* tetragonal GeS2 (I-42d): DFT (LDA) crystal density 3.439 g cm⁻³, mean nearest-neighbor separation 2.218 Å, lattice parameter a 5.368 Å, length of lattice vector c 9.166 Å, ⟨d⟩ from the Ge site to its 4 NNs 2.218 Å [expt.: a = 5.48, c = 9.14 Å (II); GeS2 (orthorhombic, Fdd2): density = 3.01 g/cm³ (298 K)]
* rhombohedral AsI3 (R-3), +1.6% uniaxial strain along [1-100], other dimensions held: rev-vdW-DF2 CBM effective mass 0.49 m₀
* hexagonal CoRh (P-6m2), +1.5% biaxial strain in the (11-20) plane: DFT-PBE cell volume per atom 13.2 A^3/atom
* ZrHfAs2Br2, two-dimensional (2D) nanosheet: MS2 (remark: doubtful) N(E) within ~0.2 eV of EF 0.185 states/eV per atom